First-principles data

compound; system; method; remark; result
amorphous In-Ga oxide (In:Ga = 3:1); "In atom (bonded to 6 O; 2.93 Å from the defect) at interstitial H (charge +1; as a hydroxyl; nearest metals In at 2.4 Å, In at 2.6 Å, In at 2.6 Å, In at 2.8 Å and In at 2.9 Å)"; LAK on r2SCAN geometries; "such values missed their lab check, which had only other elements; a learned potential made the glass"; quadrupole coupling C_Q of ¹¹⁵In -129 MHz
amorphous In-Ga-Zn oxide (In:Ga:Zn = 2:3:1); "In atom (bonded to 5 O; to 6 O without the defect; 2.54 Å from the defect) at an O vacancy (charge +2; the missing O was bonded to 3 In and 1 Ga; nearest metals In at 2.4 Å, In at 2.4 Å, In at 2.5 Å, Ga at 2.6 Å and Ga at 2.6 Å)"; r2SCAN meta-GGA; "such values missed their lab check, which had only other elements; a learned potential made the glass; includes a lasting rearrangement of the glass"; "quadrupole coupling C_Q of ¹¹⁵In 232 MHz; field-gradient asymmetry η 0.64"
amorphous In-Ga mixed oxide with a molar In-to-Ga ratio of 2:1; "In atom (bonded to 5 O; to 6 O without the defect; 2.18 Å from the defect) at an O vacancy with one H 2.8 Å away (charge -1; as H on metal; the missing O was bonded to 2 In and 2 Ga; the metals nearest to the vacant site are In at 1.8 Å, Ga at 1.9 Å, In at 2.2 Å, Ga at 2.5 Å and Ga at 3.6 Å)"; r2SCAN meta-GGA; "such values missed their lab check, which had only other elements; a learned potential made the glass; metals trap two of the electrons, and in HSE06 such forms are almost never as stable as charge +1; includes a lasting rearrangement of the glass; the sign means little, as η is near 1"; "quadrupole coupling C_Q of ¹¹⁵In -181 MHz; field-gradient asymmetry η 0.91"
amorphous In-Zn oxide (In:Zn = 5:1); "In atom (bonded to 5 O; to 6 O without the defect; 2.07 Å from the defect) at an O vacancy (charge 0; the missing O was bonded to 3 In; nearest metals In at 1.7 Å, In at 1.8 Å, In at 2.1 Å, In at 3.5 Å and In at 3.8 Å)"; r2SCAN meta-GGA; "such values missed their lab check, which had only other elements; a learned potential made the glass; it may ionize in a larger cell"; "quadrupole coupling C_Q of ¹¹⁵In 204 MHz; field-gradient asymmetry η 0.49"
amorphous In-Zn mixed oxide with a molar In-to-Zn ratio of 2:1; "In atom (bonded to 5 O; to 6 O without the defect; 3.93 Å from the defect) at an O vacancy (charge +2; the missing O was bonded to 4 In and 1 Zn; nearest metals In at 2.3 Å, In at 2.3 Å, Zn at 2.4 Å, In at 2.4 Å and In at 2.5 Å)"; r2SCAN meta-GGA; "such values missed their lab check, which had only other elements; a learned potential made the glass"; "quadrupole coupling C_Q of ¹¹⁵In -153 MHz; field-gradient asymmetry η 0.73"
amorphous In-Ga mixed oxide with a molar In-to-Ga ratio of 1:2; In atom (bonded to 5 O at 2.08 to 2.24 Å), sample 5, generated by quenching, no defect introduced; r2SCAN meta-GGA; "such values missed their lab check, which had only other elements; a learned potential made the glass"; "quadrupole coupling C_Q of ¹¹⁵In -143 MHz; field-gradient asymmetry η 0.65"
non-crystalline In–Ga–Zn oxide with [In]:[Ga]:[Zn] = 3:1:1; In atom (bonded to 6 O at 2.07 to 2.25 Å), sample 5, generated by quenching, no defect introduced; HSE06 on r2SCAN geometries; "such values missed their lab check, which had only other elements; a learned potential made the glass"; quadrupole coupling C_Q of ¹¹⁵In -205 MHz